First-principles data

Mg2Cd3S4Se (R3m) was studied in PBEsol+D3(BJ) (remark: doubtful: it includes the strain energy of another functional's geometry), where its energy of formation equals -0.92 eV/atom.
Within DFT-HSE06, WC-type HfS (-2.4% biaxial strain parallel to (11-20)) is found to have a density of states within about 0.2 eV of the Fermi level of 0.039 states/eV per atom.
La3H2FCl6 (Cm) was studied in SevenNet-l3i5+D3(BJ) (machine-learned potential), where its volume equals 22.4 Å³/atom.
Within DFT-PBEsol, Sr2SiO4 (P21/m) (remark: doubtful) is found to have a hole mass (harmonic mean over directions) of 3.101 m_e.
CdSiGeO5 (C2/c) was studied in DFT-r2SCAN, where its mean electronic relative permittivity equals 3.652 and its long-wavelength refractive index (mean over directions) equals 1.911.
LaAuGa6 (P4/mmm) (at 15 GPa) was studied in PET-OMAD-S (machine-learned potential) (remark: without LO-TO splitting), where its top optical phonon equals 315 cm-1.
Within revPBE0, BaSr2Sb2 (P-3m1) is found to have a volume of 43.8 Å³/atom.
TaPt (Amm2) (constrained to the MoPt lattice) was studied in DFT (LDA), where its density of states within about 0.2 eV of the Fermi level equals 0.921 states/eV per atom.
Within WC, fluorite-type PtIn2 (+2.25% uniaxial deformation along [110], cell otherwise fixed) is found to have a lowest optical phonon at the zone centre (negative if imaginary) of 125.6 cm⁻¹.
Mg2Sc2Rh3 (R-3m) was studied in PET-MAD-S 1.6 (machine-learned potential) (remark: without LO-TO splitting), where its top optical phonon equals 302 cm-1.
Within r²SCAN+D4, BaSrO4 (Cmmm) (+1% biaxial strain in the (100) plane, other dimensions held) is found to have a computed band gap of 3.08 eV.
Within WC, TaWRu3Co3 (P4mm) is found to have a density of states within about 0.2 eV of the Fermi level of 0.888 states/eV per atom.
LiTaPtZn (F-43m) was studied in rSCAN, where its computed band gap equals 1.11 eV.
Within DFT-HSE06, ZrPt6Si4 (P-6m2) is found to have a computed band gap of 0.00 eV.
LiAlS2 (I-42d) was studied in DFT (LDA), where its mean electron mass equals 0.41 m_e.
Within MS-PBEl, IrRh2Al3 (P4/mmm) is found to have a density of states within about 0.2 eV of the Fermi level of 0.253 states/eV per atom.
Pt2Cu (C2/c) was studied in PET-OMAD-S (machine-learned potential), where its volume equals 14.0 Å³/atom.
CuAgMnSbS4 (I-4) was studied in DFT-r2SCAN, where its energy of formation equals -0.42 eV/atom.
BaCuGa (P-6m2) was studied in WC, where its computed band gap equals 0.00 eV.
Within DFT-HSE06, NbSiSb (P4/nmm) is found to have a bulk modulus of 152 GPa.
SrBi2Al2O7 (R32) was studied in DFT-r2SCAN, where its lowest optical phonon at the zone centre (negative if imaginary) equals 35.42 cm⁻¹, its mean electronic relative permittivity equals 3.430, its long-wavelength refractive index (mean over directions) equals 1.852 and its birefringence (extraordinary less ordinary index) equals -0.144.
Cd4ZnS3Se2 (Imm2) was studied in PET-OMat-S+D3(BJ) (machine-learned potential), where its lowest optical phonon at the zone centre (negative if imaginary) equals 31.59 cm⁻¹, its mean lattice thermal conductivity at 300 K equals 4.019 W/(m K) and its mean lattice thermal conductivity at 300 K with a single isotope of each element equals 4.090 W/(m K).
Within PET-MAD-S 1.6 (machine-learned potential), MoZn2 (R-3m) is found to have a volume of 14.4 Å³/atom.
GaNbO4 (F-43m) was studied in DFT-PBEsol, where its Poisson's ratio (Hill average) equals 0.412, its longitudinal speed of sound in a polycrystal equals 6.739 km/s, its transverse speed of sound in a polycrystal equals 2.612 km/s and its elastic Debye temperature equals 301.7 K.